First-principles data

GFN1-xTB (tight binding) predicts that ordered Ge0.25Si0.75 [P3m1, No. 156] (+1.6% uniaxial strain along [0001]) has an energy difference ΔE with respect to the unstrained lattice of 2.547 meV per atom and a uniaxial stress (tension positive) of 2.241 GPa. PET-OMAD-S (machine-learned potential) predicts that LaCuOSe [P4/nmm] (+2% biaxial strain in the (001) plane) has an energy difference ΔE with respect to the unstrained lattice of 6.355 meV per atom and a mean biaxial stress (tension positive) of 2.918 GPa.